Bi₂TaSbO₈ (Cm, No. 8) by DFT-PBE -> formation energy from the elements -1.69 eV per atom
WIr₃O₈ (R-3, No. 148) by DFT-PBEsol -> unit cell dimension a 6.933 Å, c-axis length 8.490 Å
Mn₃As₂ (C2/m, No. 12) by MACE-MPA-0 (machine-learned potential) -> volume per atom 14.5 Å³/atom
AuInTe₂(11-20) surface (R3m, No. 160), 9.1 Å thick film by DFT-PBE -> electron affinity 4.04 eV
TiO (P-62m), (10-11) surface, 7.1 Å film by DFT-r2SCAN -> average DOS within approximately ±0.2 eV of the Fermi level 0.434 states/eV per atom
La₂NiS₄ (I4/mmm, No. 139) by MACE-MPA-0 (machine-learned potential) -> formation energy from the elements -1.54 eV per atom
Zr₂InC MAX phase, neutral native zirconium interstitial, supercell size: 32 atoms, reference: pure elements by DFT-PBEsol -> formation enthalpy 3.76 eV
CoNi₂Si₆(10-10) surface (P-3m1, No. 164), 6.5 Å thick film by DFT (LDA) -> average DOS within approximately ±0.2 eV of the Fermi level 0.519 states/eV per atom
Y₂GaAlO₆ (R3, No. 146), hafnium at the yttrium position (site 1 of 2), 1 of 8 replaced by DFT-PBEsol -> unit cell dimension a 5.276 Å, c-axis length 14.12 Å, mean distance between the dopant and its 6 nearest neighbours 2.172 Å, ΔV/V (per-atom volumes) -1.193 %
Cu₂Ga₂S₃Se (C2, No. 5), neutral antisite copper on the gallium sublattice, supercell size: 32 atoms, reference: pure elements by MACE-MPA-0 (machine-learned potential) -> formation enthalpy 1.19 eV
Sn₃ZnO₄ (Pmm2, No. 25), nanosheet, 2 monolayers by PBE0@PBE (remark: doubtful) -> electron affinity 2.33 eV
B₂NAs(010) surface (Cm, No. 8), 7.0 Å thick film by DFT-PBE -> calculated minimum direct energy gap 0.511 eV